DFT results

- Ti<sub>2</sub>Pd<sub>2</sub>AlSb (space group #122): r2SCAN lattice constant a 6.077 Å, lattice constant c 12.15 Å